Calculated properties

Compound; System; Method; Remark; abs. face-to-face vacuum-level offset [eV]
a free-standing (001) film of 6 cation layers cut from antipolar orthorhombic (Pbca) HfO2; indexed on a 10.0 × 5.2 × 5.0 Å cell, with 2 H2O taken up on each face per 52 Å² cell; LDA on r²SCAN+rVV10 geometries; "not checked against measurements; sensitive to the arrangement of H"; 0.39
free-standing (100) slab of polar orthorhombic (Pca21) ZrO2 with 2 cation layers; polar along c, each face carrying 2 H2O per 26 Å² surface cell; HSE06 on r²SCAN+rVV10 geometries; "not checked against measurements; sensitive to the arrangement of H"; 0.00
freestanding Hf0.5Zr0.5O2 membrane with (110) faces and 8 cation layers, derived from the monoclinic P21/c polymorph; alternating Hf and Zr planes, 3 O replaced by NH per 38 Å² cell on each surface; r²SCAN on r²SCAN+rVV10 geometries; "not checked against measurements; sensitive to the arrangement of H"; 0.01